Calculated properties

## (-102) twin interface in monoclinic ZrO$_{2}$
r²SCAN results
largest interstitial void radius, measured to the nearest nucleus: 2.13 Å